With HSE, we obtain for the (001) facet of Ti5Co6Ni (Immm) (thickness t = 5.9 Å) a calculated band gap of 0.00 eV. With GGA-PBEsol, we obtain for Fe substituting for Zn in InGaZnO4 (R3m) (1 in 4) a substitution energy of 1.36 eV. With GGA-PBEsol, we obtain for a N-on-O substitution (6-fold site) in Na2MgIrO4 (P2/m) (6.25% N doping) a density of states within about 0.4 eV of the Fermi level of 0.379 states/eV per atom, a spin polarisation near the Fermi level of -37.16 %, a net spin moment of the cell of 0.947 μB and a largest spin moment on one atom of 0.483 μB. With rSCAN, we obtain for B4P3As (P3m1) (remark: doubtful: it includes the strain energy of another functional's geometry) an energy of formation of -0.36 eV per atom. Calculations on SiGeC4N8 (P-43m) with TPSS (remark: doubtful) yield a hole mass (harmonic mean over directions) of 1.074 m_e. Calculations on a neutral Si self-interstitial in Mg15Si (P-6m2) (48-atom supercell) with HSE yield a density of states within about 0.4 eV of the Fermi level of 0.341 states/eV per atom. With PBEsol+DMFT, we obtain for the (101) surface of CsRh2As2 (I4/mmm) (11.5 Å film) a largest lasting moment of a d shell in the paramagnet of 0.141 μB, a largest instantaneous moment of a d shell of 1.225 μB and a mass enhancement of the quasiparticles of 1.113. With HSE, we obtain for the (100) facet of InGaAs2 (P-4m2) (thickness t = 10.4 Å) a surface energy of 0.57 J/m². Calculations on a Ni-on-Pt substitution (site 1 of 3) in Pt5Al (Cmmm) (1 in every 30 substituted) with r²SCAN yield a lattice constant a of 3.897 Å, a lattice constant b of 11.66 Å, a lattice constant c of 3.913 Å, a mean distance from the doped site to its 12 nearest neighbours of 2.687 Å and a change in volume per atom of -0.785 %. Calculations on a Pt-on-Cu substitution in Ba2CuO3 (Immm) (1 in every 5 substituted) with r²SCAN yield a density of states within about 0.4 eV of the Fermi level of 0.128 states/eV per atom. Calculations on the (11-20) facet of Ba2PdGe (R3m) (thickness t = 4.5 Å) with WC yield a density of states within about 0.2 eV of the Fermi level of 1.024 states/eV per atom. With N12, we obtain for the (110) facet of V2MoMn (F-43m) (thickness t = 8.3 Å) a work function of 4.33 eV.